First-principles data

## Mg4GeTe3S2 in Cm
LAK results
remark: doubtful: it includes the strain energy of another functional's geometry
formation energy per atom: -0.83 eV/atom

## Zr6Al2GaC3 in C2/m, -3% biaxial strain in the (001) plane
hybrid DFT (HSE06) results
density of states within about 0.4 eV of the Fermi energy: 0.299 states/eV per atom
total energy per atom referenced to zero strain: 32.18 meV/atom
mean in-plane stress σ∥ (positive = tensile): -10.42 GPa

## InAl3AsSb3 in Amm2
hybrid DFT (HSE06) results
theoretical direct band gap: 0.913 eV

## cubic platinum digermanide in Fm-3m
rev-vdW-DF2 results
density of states within about 0.2 eV of the Fermi energy: 0.463 states/eV per atom
average vF: 7.442 10⁵ m/s
polycrystalline shear modulus in the Voigt-Reuss-Hill approximation: 12.93 GPa
polycrystalline Young's modulus (Hill): 37.33 GPa
C11: 139.4 GPa
C12: 96.69 GPa